Calculated properties

hexagonal La₂RhSi₃ (space group P6/mmm, No. 191), substitutional Ge impurity at the Si site (GeSi), sublattice concentration 1/12 by MACE-MPA-0 (machine-learned potential) => substitution energy 0.11 eV
rhombohedral Ba₂La₂ZnW₂O₁₂ (space group R3̄, No. 148), substitutional Ta impurity at the W site (TaW), sublattice concentration 1/4 by r2SCAN+rVV10 => substitution energy 0.01 eV
TiCoNi2 (space group P4/mmm), Ir substituting for Co, 1 in 8 by r2SCAN => substitution energy -0.91 eV
tetragonal CaCrNiAs₂ (space group I4̄m2, No. 119), substitutional Mo impurity at the Cr site (MoCr), sublattice concentration 1/5 by BEEF-vdW (remark: doubtful: it includes the strain energy of another functional's geometry) => substitution energy 0.29 eV
Cr3Si-type Mo₃Sn, substitutional In impurity at the Sn site (InSn), sublattice concentration 1/8 by MACE-MPA-0 (machine-learned potential) => substitution energy 0.43 eV
orthorhombic CuAlSSe (space group I2₁2₁2₁, No. 24), substitutional Ga impurity at the Al site (GaAl), sublattice concentration 1/8 by r2SCAN => substitution energy 0.89 eV
rhombohedral double perovskite Ba₂BiTaO₆, substitutional Mg impurity at the Bi site (MgBi), sublattice concentration 1/4 by r2SCAN+rVV10 (remark: doubtful) => substitution energy -2.98 eV
trigonal TiIrP (space group P31m, No. 157), substitutional C impurity at the P site (CP) (9-fold site), sublattice concentration 1/9 by SCAN+rVV10 => substitution energy 2.72 eV